First-principles data

compound  symmetry  system  functional  remark  result
HgLi2Br4  P-42m  -  MACE-MPA-0 (machine-learned potential)  -  volume per atom 31.2 Å³/atom
Al2Ag2Mg  C2/m  at a pressure of 4.5 GPa  r2SCAN meta-GGA  -  lattice parameter along the a axis 13.07 angstrom; cell length b 4.412 angstrom; c-axis lattice parameter 2.944 angstrom; density ρ 5.888 g cm⁻³; mean distance to the closest neighbouring atom 2.684 angstrom; shortest Ag–X distance (X in the first shell) 2.619 angstrom
PtMnBr6  R-3  -  r2SCAN meta-GGA  doubtful: two programs disagree under PBEsol  maximum atom-resolved spin moment 4.504 μ_B
MoLuO4F  P-1  -  GGA-PBEsol  doubtful  mh* (harmonic average over directions) 5.253 mₑ